| Compound | Space group | Case | Theory | Remark | Substitution energy [eV] |
|---|---|---|---|---|---|
| L12 TiPd3 | Pm-3m | Sc substituting for Ti, 1 in 8 | r²SCAN+rVV10 | - | -1.33 |
| Si2S3Se | Cm | As substituting for S (site 2 of 3), 1 in 24 | LDA | doubtful: it includes the strain energy of another functional's geometry | 2.29 |
| A15 InNb3 | - | substitutional hafnium impurity at the indium site (Hf_In), 1 out of 8 | r²SCAN+SOC | doubtful: it includes the strain energy of another functional's geometry | -0.14 |
| AlCo3 | #225 | substitutional copper impurity at the cobalt site (Cu_Co) (next to 4 Al and 4 Co), 1 out of 24 | r²SCAN+rVV10 | - | 0.49 |
| CoSi4 | #152 | substitutional iron impurity at the cobalt site (Fe_Co), 1 out of 6 | HSE06 | - | 0.70 |
| Cr5S8 | C2/m | Se substituting for S (site 2 of 3), 1 in 16 | SevenNet-l3i5 (machine-learned potential) | not the ground state | 0.28 |
| SnIn3Zn4Ba2 | #115 | substitutional gold impurity at the zinc site (Au_Zn) (site 2 of 3), 1 out of 16 | WC | doubtful: it includes the strain energy of another functional's geometry | -0.62 |
| chalcopyrite CuBSe2 | - | substitutional germanium impurity at the boron site (Ge_B), 1 out of 8 | PET-OMat-S+D3(BJ) (machine-learned potential) | - | 0.74 |
| GaIn7P8 | #8 | substitutional arsenic impurity at the phosphorus site (As_P) (site 5 of 8), 1 out of 16 | HSE06 | - | -0.02 |
| Ga3In5P4As4 | #160 | substitutional antimony impurity at the phosphorus site (Sb_P) (site 3 of 4), 1 out of 12 | MACE-MPA-0+D3(BJ) (machine-learned potential) | - | 0.67 |
| wurtz-stannite CdCu2SiS4 | - | substitutional titanium impurity at the cadmium site (Ti_Cd), 1 out of 4 | HSE06 | - | -0.96 |
| AlMn2B2 | #127 | substitutional iron impurity at the manganese site (Fe_Mn), 1 out of 12 | r2SCAN | doubtful: it includes the strain energy of another functional's geometry | 0.14 |
| Th3P4-type U3Sb4 | - | substitutional zirconium impurity at the uranium site (Zr_U), 1 out of 12 | PET-OMat-S (machine-learned potential) | - | -0.68 |
| SnCoTi | #62 | substitutional lead impurity at the tin site (Pb_Sn), 1 out of 8 | r²SCAN+rVV10 | doubtful: it includes the strain energy of another functional's geometry | 0.81 |
| W3NbSi8 | #123 | substitutional zinc impurity at the silicon site (Zn_Si) (site 4 of 4), 1 out of 32 | r²SCAN+SOC | - | 1.16 |
| W2O3I4 | #2 | substitutional tellurium impurity at the iodine site (Te_I) (site 3 of 3), 1 out of 16 | optPBE-vdW | doubtful: it includes the strain energy of another functional's geometry | 1.12 |